[r2SCAN+rVV10] amorphous SiO2 surface with 4.1 fluorine atoms per square nanometer, etch step (*O)2SiF2 + CF4(g) → (*O)SiF3 + *OCF3 (CF4 breaking the Si-O back bond; once the site has reacted with 1 HF), site: Si, initial bonds: F 1.56 Å, F 1.57 Å, O 1.60 Å, O 1.60 Å, bond broken: 1.60 Å, cell area: 1.45 nm² (remark: one patch of a glass that a learned potential made; one site of one small amorphous model; the surface is metastable, as it has a lower form; so low a frequency is only rough): TS imaginary frequency (lower bound) = 191 1/cm